First-principles data

Q: What does r²SCAN on r²SCAN+rVV10 geometries give for a surface Mg atom (bonded to 5 O, and to F of the adsorbate; 1.1 Å below the adsorbate-free surface's top heavy atom; one of 3 alike) beside reacted HF (split into F (on Mg) and H2O (with OH from the slab, with no bond to the surface)) on hydroxylated MgO(111) substrate with 13.1 × 10¹⁴ bridging OH groups/cm² (adsorption density 1.09 nm⁻²) (remark: other products may be lower)?
A: The net Bader charge of the magnesium atom in the ground state is 1.67 e, the QTAIM charge of Mg in the presence of the core hole, including the hole's charge is 2.32 e and the spread of the Mg 2p3/2 initial-state shifts across like atoms (highest minus lowest) is 0.06 eV.

Q: What does B3LYP-D4/C-PCM give for the intermediate in the aqueous cleavage of the Si-C bond of Si(OH)3-CH2NH2 (a cluster model of a low-k film, as made or after a plasma) by HF2⁻ (3 further explicit waters, etchant at 1 mol/L, associative path; at this point: adduct)?
A: The d(Si–C) for the bond to the leaving group is 1.907 Å, the new Si–F bond length is 1.817 Å and the angle subtended at the central atom by the added group and the leaving group is 90 degrees.

Task: estimate the r²SCAN ΔSCF result for an In atom (with a share of the trapped electrons; neighbours O at 2.13, 2.16, 2.20 and 2.32 Å; nearest metal Ga at 3.11 Å; 1.41 Å from the defect) at an O vacancy (charge 0; the missing O was bonded to 3 In and 1 Zn; nearest metals In at 1.4 Å, In at 2.0 Å, In at 2.7 Å, Zn at 2.7 Å and Ga at 3.1 Å) in a-InGaZnO₄ (cooling rate 3 K/ps) (remark: not checked against measurements; a learned potential made the glass; it may ionize in a larger cell).
Answer: core-electron binding energy shift ΔCEBE of In 3d from the In mean in the defect-free film -0.81 eV

Q: What does r²SCAN+rVV10 give for a single Hf adatom on freestanding monolayer graphene with a divacancy edged by 4 alternating N and O dopants (relaxed adsorbed position, 70 atoms per periodic cell of the sheet)?
A: The vacuum level on the atom's side minus Fermi level is 3.86 eV.

Task: estimate the HSE06 on r²SCAN geometries result for an O atom (bonded to 2 Ga and 2 Zn; 3.06 Å from the defect) at interstitial H (charge -1; as a hydroxyl; nearest metals Zn at 2.3 Å, Zn at 2.4 Å, Ga at 2.7 Å, Zn at 2.7 Å and Ga at 2.7 Å) in amorphous indium gallium zinc oxide with an atomic ratio of In:Ga:Zn = 2:2:1 (remark: such values missed their lab check; a learned potential made the glass; the structure isn't a minimum in HSE06; metals trap two of the electrons, and in HSE06 such forms are almost never as stable as charge +1).
Answer: electric quadrupole coupling constant C_Q of the O-17 nucleus -3.40 MHz

Task: estimate the r²SCAN-D4//ωB97X-D3(BJ) result for the gas-phase dissociative ionization e⁻ + AlCl2(NHtBu) → AlCl(NHtBu) + Cl⁺ + 2 e⁻ (remark: not checked against measurements).
Answer: thermochemical threshold at 0 K 17.99 eV

Task: estimate the binary-encounter-Bethe (BEB) theory on Hartree-Fock orbitals with an ωB97M-V threshold result for gaseous In(CH2tBu)Cl2 (name: dichloro(neopentyl)indium) (remark: not checked against measurements).
Answer: peak total electron-impact ionisation cross-section 22.3 Å² and energy of the electron-impact ionisation cross-section maximum 76 eV

Task: estimate the scalar-relativistic CCSD(T) result for an isolated pair of neutral Na and Ca atoms (lowest electronic state found, relative to the separate atoms) (remark: not checked against measurements).
Answer: two-body interaction energy at 0.125 Å separation 11012.3 eV, two-body interaction energy at 0.15 Å separation 8050.0 eV, two-body interaction energy at 0.2 Å separation 4656.5 eV, two-body interaction energy at 0.25 Å separation 2918.8 eV, two-body interaction energy at 0.3 Å separation 1962.5 eV and two-body interaction energy at 0.35 Å separation 1401.5 eV

Task: estimate the r²SCAN+rVV10 result for a Pca2_1 Hf₀.₅Zr₀.₅O₂(001) ferroelectric capacitor with Si-terminated CoSi₂(001) electrodes under short-circuit boundary conditions (8 cation planes thick, ordered alloy, fluorite-type CoSi2 strained to fit the film, abrupt single-domain model, polarization counted from cubic fluorite, with 1 O removed for each outermost cation at its top interface, polarized away from the top interface) (remark: not checked against measurements; the electrode is strained by up to 5.1%).
Answer: electric field in the film perpendicular to the interfaces (positive in the polarisation direction) 0.0 MV/cm

Q: What does r²SCAN+rVV10 give for imidazole adsorbed on amorphous SiO2 with 4.1 Si-CH3 per nm² (coverage 0.69 per nm², intact) (remark: one small patch, and a learned potential made the glass)?
A: The shortest donor-H-to-acceptor distance in N-H···O hydrogen bonds from the adsorbate is 2.10 Å.

Q: What does r²SCAN on r²SCAN+rVV10 geometries give for an S atom (in FS; bonded to F, and to 3 W of the surface) of reacted SF6 (split into FS (on W) and 5 × F (on W)) on pristine W(110) (adsorption density 0.88 nm⁻²) (remark: other products may be lower)?
A: The net Bader charge of the sulfur atom in the ground state is -0.24 e, the QTAIM charge of S in the presence of the core hole, including the hole's charge is -0.29 e and the screening electrons gained by the adsorbate with the core hole (Bader count, which overstates charge transfer) is 0.98.

Task: estimate the PBE0-D3(BJ)/SMD//B3LYP-D4 result for the aqueous cleavage of the Si-F bond of Si(OSiH3)3-F (a cluster model of fluorinated SiO2) by water (helped by H3PO4) (3 further explicit waters, etchant at 1 mol/L, associative path) (remark: this method missed its lab check; a structure keeps a stray imaginary mode).
Answer: Gibbs free energy of the second intermediate (adduct) relative to the separated reactants at 25 °C 60.6 kJ mol⁻¹

Q: What does scalar-relativistic Hartree-Fock give for the Sb–Sb pair (neutral atoms, isolated) (state: lowest found, energy reference: free atoms) (remark: not checked against measurements)?
A: The two-body interaction energy at 0.35 Å separation is 9533.5 eV, the two-body interaction energy at 0.4 Å separation is 6669.7 eV, the two-body interaction energy at 0.45 Å separation is 4855.5 eV, the two-body interaction energy at 0.5 Å separation is 3611.4 eV, the two-body interaction energy at 0.6 Å separation is 2054.6 eV and the two-body interaction energy at 0.7 Å separation is 1208.9 eV.

Task: estimate the r²SCAN+rVV10 result for the reaction H* + H* → H2(g) (recombinative desorption) at neighbouring atoms of two dimers in one row (Si-H and Si-H) on otherwise clean Si₀.₅Ge₀.₅(001)-(2×1) (2.46 nm² supercell) (remark: this method missed its lab check on barriers; one random arrangement of the alloy).
Answer: barrier height 2.02 eV and reverse barrier height with respect to the products in their adsorbed state 0.24 eV

Task: estimate the harmonic transition-state theory on r²SCAN+rVV10//rev-vdW-DF2 result for the reaction SiH3CH3* → CH3* + SiH3* on Si-terminated CoSi2(111) (remark: the same calculation in rev-vdW-DF2 missed its lab check on barriers).
Answer: log10 of the forward rate constant in s⁻¹ at 200 °C -5.6, log10 of the forward rate constant in s⁻¹ at 300 °C -2.6, log10 of the forward rate constant in s⁻¹ at 400 °C -0.5, log10 of the site-normalized backward rate constant in s⁻¹ at unit coverages, 300 °C -9.9 and log10 of the reactive uptake coefficient per gas-surface collision at T = 300 °C -15.2

Task: estimate the transition-state theory on rev-vdW-DF2//r²SCAN+rVV10 result for the reaction MoOCl4 → MoOCl3* + Cl* at a full inhibitor layer of acetic acid (bound by AcOH → C2H3O* + O* + ½ H2; 3.9 per nm²) on bare Mo(110) (1.54 nm² cell, gas at 10 Pa) (remark: not checked against measurements; from a constrained structure, not a true saddle; other bonds change too; with estimated vibrations).
Answer: lg(r_net / s⁻¹) per site, competing pathways excluded, T = 250 °C 4.2, lg(r_net / s⁻¹) per site, competing pathways excluded, T = 400 °C 4.1 and lg(r_net / s⁻¹) per site, competing pathways excluded, T = 550 °C 3.5